Computed values

1. pristine Mo(110), band of the C-H stretch of CH bonded to two C and Co (the lower in wavenumber of 2 such; 2 modes per cell) at the reacting site after the step CoCp(CO)2 → Co(C5H5)(CO)* + CO*, A_cell = 1.1 nm²: r2SCAN+rVV10 (remark: not checked against measurements; the product may have lower forms) integrated IR absorption intensity per cell, polarised along the surface normal 0.0 km/mol
2. hydroxylated α-Al2O3(0001) slab bearing 15.3 bridging OH per square nanometer of surface, band of the symmetric C-H stretch of CH3 bonded to Al (5 modes per cell) at the reacting site after the step O-SiMe3* + Al2Me6 → O-Al2Me5* + SiMe4 (earlier: SiMe3(NMe2) binds at O-H and loses NMe2 as HNMe2), A_cell = 1.4 nm²: rev-vdW-DF2 (remark: not checked against measurements; the product may have lower forms) integrated IR absorption intensity per cell, polarised along the surface normal 17 km/mol
3. β-Si3N4(0001) with 6.0 NH2 and 6.0 NH per nm², band of the scissor of BH2 bonded to B and N (2 modes per cell) at the reacting site after the step N-H* + B2H6 → N-B2H5* + H2, 1.5 nm² cell: r2SCAN+rVV10 (remark: not checked against measurements; the product may have lower forms) integrated IR absorption intensity per cell, polarised along the surface normal 7.7 km/mol
4. hydroxylated (-111)-oriented monoclinic HfO2 surface with 2.3 × 10¹⁴ terminal and 2.3 × 10¹⁴ bridging OH per cm², band of the Hf-O stretch of OH bonded to two Hf (mixed with the bend of OH bonded to two Hf; the higher in wavenumber of 2 such; one mode per cell) at the reacting site before the step O-HfCl3* + H2O → O-HfCl2(OH)* + HCl (earlier: HfCl4 binds at O-H and loses Cl as HCl), A_cell = 1.3 nm²: GGA-PBEsol (remark: not checked against measurements; less sure, as it couples to atoms that were held; rough, from few k-points) IR intensity per cell summed over both in-plane directions 82 km/mol
5. OH-terminated α-cristobalite SiO2(101) with 4.9 single Si-OH groups per nm², band of the Si-O stretch of OH bonded to Si (the higher in wavenumber of 2 such; one mode per cell) at the reacting site before the step Zn-O-H* + Hf(NMe2)4 → Zn-O-Hf(NMe2)3* + HNMe2 (earlier: ZnMe2 binds at O-H and loses Me as CH4, then H2O replaces the grafted group's Me with OH, releasing CH4), A_cell = 1.6 nm²: r2SCAN+rVV10 (remark: not checked against measurements) integrated IR absorption intensity per cell, polarised along the surface normal 77 km/mol
6. amorphous InGaZnO4 with 6.9 OH per nm², band of the bend of OH bonded to two Zn (the lower in wavenumber of 2 such; one mode per cell) at the reacting site before the step O-H* + O-SiH2(NHtBu)* → (O)2SiH2* + tBuNH2 (earlier: SiH2(NHtBu)2 binds at O-H and loses NHtBu as tBuNH2), 1.2 nm² cell: GGA-PBEsol (remark: not checked against measurements; one small patch, and a learned potential made the glass; less sure, as it couples to atoms that were held) integrated IR absorption intensity per cell, polarised along the surface normal 2.9 km/mol
7. pristine Ru(0001), band of the symmetric C-H stretch of CH3 bonded to Si (one mode per cell) at the reacting site after the step SiHMe3 → SiMe3* + H*, A_cell = 1.0 nm²: r2SCAN+rVV10 (remark: not checked against measurements; the product may have lower forms) integrated IR absorption intensity per cell, polarised along the surface normal 9.0 km/mol
8. (2×1)-reconstructed Si(001) with all other surface sites left bare, band of the Si-Cl stretch of Cl bonded to Si (one mode per cell) at the reacting site before the step Cl* + H* → HCl(g) (at the two atoms of one dimer (Si-Cl and Si-H)), A_cell = 2.4 nm²: rev-vdW-DF2 (remark: not checked against measurements) integrated IR absorption intensity per cell, polarised along the surface normal 21 km/mol
9. pristine Ir(111), band of the symmetric C-H stretch of CH3 bonded to Si (3 modes per cell) at the reacting site before the step SiMe3* → SiMe2* + Me* (earlier: SiMe3(NMe2) dissociates at its bond to NMe2), A_cell = 1.0 nm²: r2SCAN+rVV10 (remark: not checked against measurements) integrated IR absorption intensity per cell, polarised along the surface normal 7.4 km/mol
10. hydroxylated cubic bixbyite In2O3(111) at a bridging OH coverage of 3.4 per nm², band of the In-O stretch of O bonded to In and Mo (mixed with the Mo-Cl stretch of Cl bonded to Mo; one mode per cell) at the reacting site after the step O-H* + MoO2Cl2 → O-MoO2Cl* + HCl, A_cell = 1.8 nm²: rev-vdW-DF2 (remark: not checked against measurements; the product may have lower forms) integrated IR absorption intensity per cell, polarised along the surface normal 5.6 km/mol
11. pristine Al(111), band of the rock of CH3 bonded to N (the 2nd highest in wavenumber of 4 such; one mode per cell) at the reacting site after the step SiMe3(NMe2) → SiMe3* + NMe2*, A_cell = 1.1 nm²: r2SCAN+rVV10 (remark: not checked against measurements; the product may have lower forms) integrated IR absorption intensity per cell, polarised along the surface normal 1.6 km/mol